Computed values

crystal & symmetry & functional & remark & ΔE_mix vs. Pnna TeO3 and Pnna SeO3 [meV atom⁻¹] \\
\hline
Te3SeO12 & P2, no. 3 & HSE06 & doubtful: it includes the strain energy of another functional's geometry & 8.027 \\